Within rev-vdW-DF2, SiBr2 adsorbed on the Si-terminated C54-TiSi2(111) surface precovered with 17.6 Si atoms/nm² (1.36 nm² cell) (remark: this method missed its lab check on clean surfaces; the surface itself rearranges; the layer rearranges into a lower form than its reference; the layer has a lower arrangement that the search missed; the search may have missed a lower arrangement of the layer) is found to have an adsorption energy (negative if bound) of -2.97 eV.

Within rev-vdW-DF2//r2SCAN+rVV10, (di-sec-butylamino)silane adsorbed on hydroxylated α-Al2O3(0001), with 15.3 bridging OH per nm² (coverage 0.73 per nm², intact) (remark: not checked against measurements) is found to have an adsorption energy (negative if bound) of -0.70 eV.

Within r2SCAN+rVV10, NH3 on chlorinated m-HfO2(-111) with 2.3 on-top and 6.9 bridge-bonded Cl per nm² (coverage 0.76 per nm², intact) (remark: not checked against measurements) is found to have an adsorption energy (negative if bound) of -0.67 eV.

Within r2SCAN+rVV10//rev-vdW-DF2, Hacac adsorbed on Ni/Si-terminated NiSi(111) (Hacac: acetylacetone (enol)) (remark: the same calculation in rev-vdW-DF2 missed its lab check) is found to have an adsorption energy (negative if bound) of -2.15 eV and a formation energy (against CH4(g), H2O(g) and H2(g)) of 3.87 eV.